Simulation summary

[PBEsol] Mg2SiO4 (Fddd): E − E(Fd-3m) = 37.72 meV per atom